[LAK + Landauer transport] Cu solutes at the coherent Σ3 (112) twin, tilt axis [1-10], in bcc Mo, on Mo sites, solute coverage 8.22 atoms/nm² (remark: the same calculation in r2SCAN missed its lab check on pure metals' clean boundaries; may not be converged): solute-induced increase in specific grain boundary resistance = 0.217 fΩ m², specific resistance = 0.893 fΩ m², average electron reflection coefficient = 50.7 %, Landauer–Büttiker conductance per unit area = 0.5681 ×10¹⁵ S/m²
[RPBE//r2SCAN+rVV10] initially bare CoSi2(111), ending in a Si-Co-Si trilayer, after adsorbing 3.6 H per nm², removal of one surface atom as SiH4(g), 1.10 nm² supercell (remark: not checked against measurements; an upper bound): removal energy of the most easily removed site found, with surface species providing any ligands = 2.93 eV
[ωB97X-D3(BJ)] gaseous Mg(allyl), name: (allyl)magnesium: minimum Mg–C distance between central atom and ligand = 2.271 angstrom, longest Mg(center)–C(ligand) distance = 2.285 angstrom
[HSE06 on r2SCAN+rVV10 geometries] polar orthorhombic (Pca21) HfO2 with Sc on 12.5% of the cation sites and Nb on 12.5% of the cation sites, zero stress, single Hf24Sc4Nb4O64 SQS, lowest-energy unconstrained switching path found, 32 f.u. reversed (remark: not checked against measurements): polarisation switching barrier = 60.7 meV per formula unit
[r2SCAN+rVV10] wurtzite GaN with Zn on 25% of the cation sites and Si on 25% of the cation sites, stress-free, one quasi-random Ga24Zn12Si12N48 cell, lowest unconstrained path found for polarization reversal in 48 formula units: average volume per cation in the transition-state structure = 22.15 Å^3, c/a ratio at the saddle point = 1.648, computed E_gap (at the transition state) = 1.7 eV
[PBEsol ΔSCF on r2SCAN+rVV10 geometries] bare, unpassivated (110) RuAl, surface Ru atom (bonded to 6 Al and 4 Ru, and to O of the adsorbate; level with the adsorbate-free surface's top heavy atom) beside intact adsorbed Si(OEt)4, adsorption density 1.00 nm⁻² (remark: its lab check passed, but had no case like this; at best metastable, as a reacted form is lower): EB(Ru 3d5/2) − EB(substrate Ru 3d5/2) = 0.06 eV
[r2SCAN] F in an interstitial position at the (113) twin GB of C54 TiSi2, 1 solute atom per 0.72 nm², axes chosen with a < b < c (remark: not checked against measurements; the fracture surfaces are metastable): Δ(2γ_int) per solute atom in the Rice-Wang model, solute at its most stable site on either fracture surface (negative = embrittling) = -2.81 eV, work of separation with solute minus that without, per area (solute at the most stable site of either fracture surface) = -0.63 J/m², fracture-surface segregation energy, lowest over the sites of both surfaces, relative to interstitial solute in bulk TiSi2 (negative = attractive) = -5.39 eV
[r2SCAN] Co substituting for Mo at the (112)[1-10] symmetric tilt grain boundary in C11b MoSi2, 2.44 solute atoms per nm²: minimum Co-Si internuclear distance = 2.32 angstrom, Co solute Bader net charge = -0.34 e, GB expansion along the plane normal, referenced to the clean GB = -0.03 angstrom
[rev-vdW-DF2//r2SCAN+rVV10] amorphous HfO2 with 6.7×10¹⁴ OH/cm², pentanenitrile adsorbed, surface cell area 1.19 nm² (remark: not checked against measurements; one patch of a glass that a learned potential made): E_ads of the molecule (negative = bound) = -0.97 eV
[r2SCAN] indium nitride, point defect F_N, charge state +2: smallest eigenvalue of the on-site force-constant matrix of F = 2.5 eV/Å², F self-force constant in the principal direction of intermediate stiffness = 2.7 eV/Å², on-site force constant of F along the stiffest direction = 2.7 eV/Å²
[r2SCAN] interstitial oxygen in low-density amorphous InGaZnO4 (5.53 g/cm³), charge -2, as an oxide ion, with O bonded to Zn at 1.85 Å, Zn at 1.89 Å, In at 2.07 Å (remark: a learned potential made the glass): highest local vibrational mode frequency of the defect (harmonic, frozen host) = 675 cm⁻¹, Bader partial charge on that oxygen = -1.26 e
[ωB97X-D3(BJ)] SiH3 + H2O abstraction channel of the gas-phase SiH4 + OH reaction: interatomic distance R(O-H) of the newly created bond in the second product = 0.96 angstrom, Mayer bond order of the new O-H bond in the second product = 1.00, q(O) (Hirshfeld, second product) = -0.33 e
[r2SCAN+rVV10//rev-vdW-DF2] amidinate ligand loss (Al(Me-amd)I* → AlI* + Me-amd*) on the Al/Ir termination of IrAl(110), Me-amd: N,N'-dimethylacetamidinate (remark: the same calculation in rev-vdW-DF2 missed its lab check; DFT didn't follow the whole path): barrier height from the adsorbed reactant to the transition state = 0.72 eV
[ωB97M-V//ωB97X-D3(BJ)] gaseous AsH2(tBu), name: (tert-butyl)arsine: IE_v = 9.07 eV, AIE = 8.50 eV
[r2SCAN+rVV10 on rescaled r2SCAN geometries] tantalum carbide [Fm-3m], point defect O_i, H2O/H2 atmosphere at 1 bar per gas, in the absence of compound formation (remark: not checked against measurements): log10 of the equilibrium concentration of dissolved O in atoms per host atom at 100 °C = -59.1, log10 of the equilibrium concentration of dissolved O in atoms per host atom at 400 °C = -33.6, log10 of the equilibrium concentration of dissolved O in atoms per host atom at 800 °C = -21.6
[ωB97M-V//r2SCAN+rVV10] methylated amorphous SiO2 with 2.8 × 10¹⁴ Si-CH3/cm² and 1.4 × 10¹⁴ OH/cm² (SiOCH model), reaction O-H* + Ta(NMe2)5 → O-Ta(NMe2)4* + HNMe2 (Ta(NMe2)5 = pentakis(dimethylamido)tantalum) at a full inhibitor layer of bis(dimethylamino)dimethylsilane (bound by SiMe2(NMe2)2 + H* → SiC4H12N* + C2H7N; 0.7 per nm²), surface cell area 1.45 nm² (remark: not checked against measurements; from a constrained structure, not a true saddle; one patch of a glass that a learned potential made; the slab may have a lower form): ETS − E(separated reactants) = 0.24 eV, activation energy from the adsorbed state = 1.09 eV, shift of the transition-state energy by the inhibitor, inhibited less uninhibited surface, each at its best site = 1.09 eV
[detailed balance with unit sticking on optB88-vdW//rev-vdW-DF2] Ru(10-11) with adsorbed CH3CH(CH3)CH(CH3)CH3 (remark: the same calculation in rev-vdW-DF2 missed its lab check on binding energies): log10 of the thermal desorption rate constant k_des in s⁻¹ at 200 °C = 6.7, log10 of the thermal desorption rate constant k_des in s⁻¹ at 300 °C = 8.3, log10 of the thermal desorption rate constant k_des in s⁻¹ at 400 °C = 9.4
[r2SCAN] amorphous InGaZnO_x (In/Ga/Zn molar ratio 1/3/2), H atom (neighbours Ga at 1.68 Å (which has 3 O), Ga at 1.89 Å (4 O); nearest O at 2.67 and 2.71 Å) at an O vacancy holding one H (charge -1; as H on metal; the missing O was bonded to 1 In and 2 Ga; nearest metals Ga at 1.8 Å, Ga at 2.0 Å, Ga at 2.8 Å, In at 3.0 Å and Zn at 3.3 Å) (remark: such values missed their lab check, which had only other elements; a learned potential made the glass; metals trap two of the electrons, and in HSE06 such forms are almost never as stable as charge +1; includes a lasting rearrangement of the glass): ²H quadrupolar coupling constant (C_Q) = 0.070 MHz, asymmetry parameter η of the electric field gradient tensor = 0.18
[binary-encounter-Bethe (BEB) theory on Hartree-Fock orbitals with an ωB97M-V threshold] gaseous NbF5(AsH3), name: (arsine)pentafluoroniobium (remark: not checked against measurements; Hartree-Fock's electronic state may differ from DFT's): rate coefficient for ionization by electron impact (Maxwell–Boltzmann distribution, k_BT_e = 2 eV) = 6.6e-17 m³/s, rate coefficient for ionization by electron impact (Maxwell–Boltzmann distribution, k_BT_e = 3 eV) = 7.8e-16 m³/s, rate coefficient for ionization by electron impact (Maxwell–Boltzmann distribution, k_BT_e = 5 eV) = 7.5e-15 m³/s, rate coefficient for ionization by electron impact (Maxwell–Boltzmann distribution, k_BT_e = 10 eV) = 5.4e-14 m³/s
[a collision-limit estimate on PBE0-D3(BJ)] gas-phase reaction Ni(CO)3(NH3) → Ni(CO)3 + NH3 (remark: not checked against measurements): log10 k∞ (s⁻¹), upper bound, 200 °C = 10.6, log10 k∞ (s⁻¹), upper bound, 300 °C = 11.7, log10 k∞ (s⁻¹), upper bound, 400 °C = 12.5
[r2SCAN on r2SCAN+rVV10 geometries] bare bixbyite In2O3(111), Si atom (in C3H9Si; bonded to 3 C, and to O of the surface) of the adsorbed product of the step SiMe3(NMe2) → SiMe3* + NMe2*, coverage 0.56 per nm² (remark: the product may have lower forms): Bader atomic charge q(Si) in the electronic ground state = 2.89 e, Bader atomic charge q(Si) in the core-hole final state, hole charge counted = 2.19 e, ΔN_Bader of the adsorbate (core-hole state minus ground state, overestimates charge transfer) = 0.25
[r2SCAN] hexagonal lanthana, point defect Al_La, overall spin moment 1 μB when the defect charge is +1, 0 μB when it is 0: total mass-weighted distortion ΔQ (+1/0) = 3.09 amu^½ Å, ΔR_max between charge states +1 and 0 = 0.16 angstrom
[r2SCAN] amorphous In-Ga-Zn oxide (In:Ga:Zn = 2:3:1), O atom (bonded to 1 In, 2 Ga and 1 Zn; to 1 In and 2 Ga without the defect; 2.78 Å from the defect) at an O vacancy (charge 0; the missing O was bonded to 2 In, 1 Ga and 1 Zn; nearest metals Ga at 1.6 Å, In at 1.7 Å, Zn at 2.1 Å, In at 2.5 Å and In at 3.5 Å) (remark: not checked against measurements; a learned potential made the glass; with the core hole its sign may differ): initial-state oxygen 1s core-electron binding energy minus its mean value in the film without defects = 0.05 eV, initial-state O 1s core-level binding energy shift relative to the same atom in the defect-free structure = 0.09 eV
[RPBE ΔSCF on r2SCAN+rVV10 geometries] gaseous (dimethylamino)silane (SiH3(NMe2)), N atom (bonded to 2 C and Si), isolated-molecule calculation: N 1s core-electron binding energy (CEBE) relative to vacuum after calibration to a single measured line = 404.31 eV, ΔBE(N 1s) vs. gas-phase NH3 (reference N bonded to 3 H) = -1.21 eV